Calculated properties

rhombohedral Bi₂Te₃ (R3̄m), nanosheet, number of layers: 1 by PBE+D3 => CBM depth below vacuum 4.19 eV [measured: Bi2Te3 (R-3m): electron affinity = 5.2 eV]
rhombohedral BAlNP (R3m), (112̄0) surface, thickness t = 9.5 Å by HSE06@PBE => CBM depth below vacuum 3.66 eV
chalcopyrite-type NaPN₂, (110) surface, thickness t = 7.0 Å by LDA => CBM depth below vacuum 2.64 eV
rhombohedral ordered Si₀.₅Ge₀.₅ (R3̄m), (112̄0) surface, 7.9 Å film with H-terminated surfaces by PBE => CBM depth below vacuum 3.50 eV
monoclinic AgLi₂Br₃ (C2/m), (010) surface, thickness t = 6.0 Å by PBE+D3 => CBM depth below vacuum 3.43 eV
orthorhombic TiO₂ (Pnma), (001) surface, thickness t = 9.0 Å by PBEsol => CBM depth below vacuum 4.01 eV [measured: TiO2 (phase not stated): electron affinity = 4 eV]
low quartz (SiO₂), (0001) surface, thickness t = 9.1 Å by HSE06@PBE => CBM depth below vacuum 4.11 eV [measured: SiO2 (phase not stated): electron affinity = 0.9 eV]
BP, (110) slab, t ≈ 10 Å, outermost P atoms replaced with As by HSE06@PBE => CBM depth below vacuum 4.31 eV
ordered SnS₀.₅Se₁.₅, nanosheet by r2SCAN (remark: doubtful) => CBM depth below vacuum 5.18 eV
SnGeSb2Te5 (Cm), (010) surface, 6.1 Å film by PBEsol => CBM depth below vacuum 3.77 eV
wolframite-type ScTaO4 (P2/c), (001) surface, 5.1 Å film by PBE => CBM depth below vacuum 3.87 eV
CuPt-ordered Ga₀.₅Al₀.₅As (R3m), (112̄0) surface, thickness t = 8.0 Å by revPBE => CBM depth below vacuum 4.00 eV
MgO, (110) film, about 12 Å thick by TPSS => CBM depth below vacuum 2.24 eV
tetragonal ordered ZnS₀.₄Se₀.₆ (I4̄m2), (100) surface, thickness t = 8.0 Å by PBE+D4 => CBM depth below vacuum 3.66 eV
GaSb, (110) surface, thickness t = 4.3 Å by LAK => CBM depth below vacuum 3.76 eV [measured: electron affinity = 4.06 eV (single crystal, (110) face, photoelectric threshold minus gap)]
tetragonal ZrGeO₄ (I4̄m2), (100) surface, thickness t = 5.8 Å by PBEsol => CBM depth below vacuum 3.95 eV